Si0.5Ge0.5(100)-(2×1) surface, each dimer atom capped by one H, etch step (*Ge)2(*SiH)GeH + H2O(g) → (*Ge)(*SiH)GeH(OH) + *GeH (H2O breaking the Ge-Ge back bond), 1.22 nm² cell / r2SCAN+rVV10 (remark: one random arrangement of the alloy) / length of the newly formed Ge-O bond in the product 1.81 angstrom / length of the newly formed Ge-H bond in the product 1.53 angstrom
(101) face of α-cristobalite (SiO2) bearing 4.9 single silanols (≡Si–OH) per square nanometre, reaction O-H* + GeMe4 → O-GeMe3* + CH4 (first ligand exchange), 1.63 nm² cell / r2SCAN+rVV10 / length of the newly formed Ge–O bond in the product 1.83 angstrom
(111)-oriented germanium in which every top surface atom carries one Cl atom, etch step (*Ge)3GeCl + H2O(g) → (*Ge)3Ge(OH) + HCl(g) (H2O replacing Cl), 1.25 nm² cell / r2SCAN+rVV10 / length of the newly formed Ge–O bond in the product 1.78 angstrom